Calculated properties

| Crystal | Space group | System | Theory | Remark | Result |
|---|---|---|---|---|---|
| 3C polytype of SiC (F-43m) with magnesium substituting for 6.25% of the silicon at a dopant density of 3.0×10²¹ cm⁻³ | - | periodic array of neutral dopants, at the undoped r2SCAN lattice, no spin-orbit coupling | DFT (r2SCAN) | not checked against measurements; its carriers are neither clearly free nor bound; the valence band edge is ill-defined | doping-induced energy shift of the lowest VBM sublevel, minority spin -0.378 eV; spectral weight of the lowest VBM-derived level (minority spin) 49 %; doping-induced valence-band-edge shift ΔE$_v$ for the second-lowest split component (minority spin) 0.696 eV; minority-spin spectral weight of the second-lowest level of the split valence band edge 47 % |
| amorphous InGaZnO_x (In/Ga/Zn molar ratio 5/1/6) | - | Zn atom (bonded to 4 O; 3.78 Å from the defect) at an O vacancy holding one H (charge -1; as H on metal; the missing O was bonded to 1 In, 1 Ga and 2 Zn; nearest metals Ga at 1.5 Å, Zn at 1.9 Å, In at 2.0 Å, Zn at 2.7 Å and Zn at 2.8 Å) | HSE06 on r2SCAN geometries | such values missed their lab check; a learned potential made the glass; it may ionize in a larger cell; metals trap two of the electrons, and in HSE06 such forms are almost never as stable as charge +1 | ⁶⁷Zn quadrupole coupling C_Q (eQV_zz/h) -19.9 MHz |
| 2H-tungsten disulfide | P6$_3$/mmc, hexagonal | v$_{\mathrm{S}}$–C$_{\mathrm{S}}$, 2H polytype, at the measured lattice, charge -1, Cs but nearly C3v symmetry | hybrid DFT (HSE06) | - | average distance between the defect C atom and 3 neighboring W atoms 1.967 angstrom |
| gaseous SiMe2(NHSiMe3) | - | name: dimethyl(trimethylsilylamido)silicon | binary-encounter-Bethe (BEB) theory on G0W0 levels//ωB97X-D3(BJ) | not checked against measurements | total EI cross section (8 eV) 0.200 Å²; total EI cross section (10 eV) 0.604 Å²; total EI cross section (12 eV) 1.50 Å²; total EI cross section (15 eV) 4.15 Å²; total EI cross section (20 eV) 10.4 Å²; total EI cross section (30 eV) 18.8 Å² |
| O₂Si≡Si• centre near the SiO$_2$/Si(111) interface | - | 1.4 Å into the amorphous SiO2 from interface 1, total charge 0, reaction: Si• + NH3 → Si-NH2 + H | RPBE | one path at one site in one model; the bonds that change differ from those named; the released atom ends up bonded, not free; only one step of a longer route, starting from an intermediate; not checked against measurements | E$_{TS}$ relative to neutral DB + NH$_3$(g) 0.16 eV |
| a 5-atom Nb cluster on bare rutile TiO2(110) | - | lowest form found, unreacted with the surface | DFT (PBEsol) | the same calculation in r2SCAN+rVV10 missed its lab check; rests on an intact structure that is metastable against reacting with the surface; depends on the slab's thickness | formation energy per atom with respect to bulk metal 1.27 eV; reaction energy for dissociation into adsorbed fragments of 3 and 2 atoms 2.29 eV |
| a Ge dangling bond (backed by three Ge) with added OH near the interface of HfO2 on Ge(001) | - | 0.6 Å into the Ge from interface 2, the lower (001) face of Ge against HfO2 | DFT (r2SCAN) | one site in one model; one charge is only metastable; a lower structure may be missing; the passivant also bonds to other atoms; the passivant doesn't stay bonded at the defect; the defect moves or rebonds away from this site; the same calculation in HSE06 missed its lab check | (-1/-2) charge transition level above the Ge VBM 0.48 eV |
| hafnon (hafnium silicate) | - | P$_{\mathrm{Si}}$–La$_{\mathrm{Hf}}$, charge 0, C2v symmetry, atom: the defect's P, with 4 O as neighbours | DFT (r2SCAN) | - | highest local vibrational mode (LVM) frequency with only this atom allowed to move 805 cm⁻¹; middle principal Einstein frequency of the atom with the rest of the lattice held fixed 750 cm⁻¹; Einstein-oscillator wavenumber ν̃_E for one atom vibrating along its axis of smallest force constant in an otherwise rigid lattice 701 cm⁻¹ |